| crystal | symmetry | case | theory | result |
|---|---|---|---|---|
| orthorhombic silver tantalum sulfide (Ag₃TaS₄) | Pmn2₁, #31 | - | r2SCAN+rVV10 | magnetic moment per atom 0.0 μB per atom |
| tetragonal Zn-Al compound ZnAl₄ | I4/m, #87 | - | revTPSS | cell volume per atom 16 Å³/atom |
| tetragonal Mn-Os-Al compound MnOsAl₃ | P4/mmm, #123 | - | r2SCAN | bulk modulus B 151 GPa |
| luzonite AlGa₃As₄ | P4̄3m, #215 | - | full matrix elements in PBEsol, on HSE06's bands | μn computed using full matrix elements 5600 cm2/V·s |
| triclinic Mg₈AgLu₂LiS₁₂ | P1, #1 | - | r2SCAN | enthalpy of formation -1.7 eV atom⁻¹ |
| tetragonal zinc manganese sulfide (ZnMnS₂) | I4̄2d, #122 | - | r2SCAN | enthalpy of formation -1.0 eV atom⁻¹ |
| monoclinic neodymium nickel tantalum oxide (Nd₃Ni₂Ta₃O₁₄) | C2, #5 | - | r2SCAN+U | density ρ 7.76 g/cm3; energy relative to competing phases 59 meV per atom |
| hexagonal scandium ruthenium germanide (ScRuGe) | P6̄2m, #189 | - | r2SCAN | G-modulus 90 GPa; modulus of elasticity in tension 228 GPa |
| triclinic Ta₅TiC₃N | P1, #1 | - | r2SCAN | enthalpy of formation -0.8 eV atom⁻¹ |
| tetragonal tin germanide (Sn₃Ge) | I4̄2d, #122 | temperature: 300, bands: hse06, doping: 20 | Boltzmann transport with scattering in proportion to the density of states (r2SCAN's bands fitted to HSE06's, with spin-orbit coupling) | Seebeck coefficient α with DOS-proportional scattering at an n-type carrier density of 10²⁰ cm⁻³ and 300 K -32 μV/K; Seebeck coefficient at 300 K and a hole concentration of 10²⁰ cm⁻³ (scattering rate proportional to the DOS) 25 μV/K |
| Mg2NbS2F3 | P-6m2 | - | r2SCAN | theoretical bandgap energy 1.2 eV |
| orthorhombic Zr-W-Co compound ZrWCo | Imma, #74 | (100) surface | r2SCAN | γ_surf 2.7 J m⁻² |